According to r2SCAN, rhombohedral NiAuAg2 (space group R3m, no. 160) has a near-Fermi-level density of states (DOS, window half-width ≈ 0.2 eV) of 0.608 states/eV per atom, a Fermi velocity averaged over the Fermi surface of 4.943 10⁵ m/s, a spin polarization near the Fermi level of -55.70 % and a maximum local spin moment of 0.878 μB.
At the HSE06 level, glaserite-type Cs1.5Na0.5MoO4 shows an average volume per atom of 21.1 A^3/atom.
At the LDA level, SrInO6I (space group P312) shows a directionally averaged hole effective mass (harmonic mean) of 4.508 m_e.
According to HSE06, orthorhombic HfNi (space group Cmcm, no. 63) (constrained to the HfPd lattice) has a calculated electronic band gap of 0.00 eV.
According to r2SCAN, triclinic AgZn3InO5 (space group P1, no. 1) has a G_H of 26.87 GPa, a Hill-averaged Young's modulus of 75.27 GPa, a Poisson's ratio (Voigt–Reuss–Hill average) of 0.401, a v_L (polycrystal) of 5.120 km/s and a polycrystalline shear wave velocity of 2.082 km/s.
At the r2SCAN level, tetragonal NbRu5Si4 (space group P4/mmm, no. 123) shows a formation enthalpy of -0.61 eV atom⁻¹.
According to optB88-vdW, trigonal ordered Sr2BO3Br0.5Cl0.5 (space group P3m1, no. 156) (remark: doubtful: it includes the strain energy of another functional's geometry) has a formation enthalpy of -3.07 eV atom⁻¹.
According to PET-OMat-S (machine-learned potential), NaScOsH6 (space group F-43m) (at 8 GPa) has a lowest optical phonon frequency at Γ (imaginary shown as negative) of 190.9 cm-1.